Calculated properties

Task: estimate the r²SCAN+rVV10 result for rhombohedral Ta₈Os in R3̄.
Answer: theoretical density 17.46 g/cm3, formation energy with respect to competing phases 8 meV per atom, atomization energy per atom 8.53 eV per atom and D(EF) 0.93 per eV per atom

Q: What does r²SCAN's bands fitted to HSE06's (with spin-orbit coupling) give for Ba3AsP2 in P-62m?
A: The band gap used in the calculation (HSE06 with spin-orbit coupling) is 1.21 eV.

Q: What does HSE06 give for hexagonal Sm₃WO₆(BO₃) in P6₃ (remark: 4f levels left out)?
A: The calculated Eg (direct) is 4.93 eV and the calculated E_gap with SO coupling is 4.84 eV.

Task: estimate the r²SCAN+rVV10 result for beta-InSe in P63/mmc.
Answer: vdW-corrected r2SCAN phonon thermal conductivity κph in the direction of best heat conduction at 300 K 11.9 W/(m K)

Q: What does r²SCAN's bands fitted to HSE06's (with spin-orbit coupling) give for monoclinic Ag₂Ga₂TeS₃ in C2?
A: The band gap used in the calculation (HSE06 with spin-orbit coupling) is 1.86 eV.

Measurements on La2O2S (P-3m1) find a thermal conductivity of 0.05 W/(cm K), or 5 W/(m K) (hexagonal, single crystal).
Task: estimate the r²SCAN+rVV10 result for hexagonal lanthanum oxysulfide in P3̄m1.
Answer: κ_lat along the a axis at 300 K from the phonon Boltzmann equation in r2SCAN 13.35 W/(m K), κ_lat,b (300 K, BTE, r2SCAN) 13.35 W/(m K), c-axis lattice thermal conductivity at 300 K from the Boltzmann transport equation with r2SCAN 9.84 W/(m K), phonon mean free path at which the normalized cumulative κL reaches 0.5 (BTE with r2SCAN, T = 300 K) 82.1 nm, average LTC at 300 K excluding isotope scattering, from r2SCAN Boltzmann transport calculations 12.20 W/(m K) and 4-phonon to total scattering rate ratio for heat-carrying modes (phonon BTE, r2SCAN, 300 K) 3.6 %

In experiments on DyCl3 (C2/m), the density is 3.67 g/cm³ (273 K).
Task: estimate the r2SCAN result for monoclinic dysprosium chloride in C2/m.
Answer: theoretical density 3.49 g/cm3 and formation energy with respect to competing phases -795 meV per atom

Q: What does r2SCAN give for orthorhombic Sr₃GaGe₃ in Imm2?
A: The intermediate-to-maximum principal plasma frequency ratio is 0.58, the fraction of incident solar radiation absorbed by a flat surface is 58 %, the visible light transmittance of a film 10 nm thick is 35 %, the plasmonic quality factor −ε1/ε2 at 633 nm is 0.00, the reflectivity at 633 nm is 34 % and the absolute reflectance anisotropy between polarizations at 633 nm is 14 points.

Task: estimate the r2SCAN result for Sc6SbO12 in R-3.
Answer: theoretical density 4.47 g/cm3, formation energy with respect to competing phases 52 meV per atom, atomization energy per atom 6.48 eV per atom and D(EF) 0.41 per eV per atom

Task: estimate the PBEsol result for tetragonal TlLa₄Se₃ in I4/mmm.
Answer: atomic volume 28.9 Å3/atom

Task: estimate the self-consistent phonons (a learned potential corrected by r²SCAN+rVV10, on DFT's structure as the potential relaxed it when warm) result for Na2CdSnS4 in I-4 (temperature: 300).
Answer: static ω_min in the supercell (SCPH, r2SCAN-corrected ML potential, T = 300 K) -13 cm⁻¹, static ω of the softest cell-doubling phonon (T = 300 K, SCPH, r²SCAN-corrected ML potential) 5 cm⁻¹, static frequency of the lowest Γ-point optical phonon at 300 K from SCPH with an r2SCAN-corrected potential 74 cm⁻¹, static frequency of the lowest zone-center optical phonon, if polar, at 300 K (SCPH, r2SCAN-corrected potential) 74 cm⁻¹, anharmonicity measure σ including zero-point motion at 300 K from SCPH with an r2SCAN-corrected potential 0.31 and mean atomic volume at 300 K by SCPH with an r²SCAN-corrected machine-learned force field 25.67 Å3/atom

Task: estimate the r2SCAN result for Lu2In in P63/mmc.
Answer: atomic volume 25.9 Å3/atom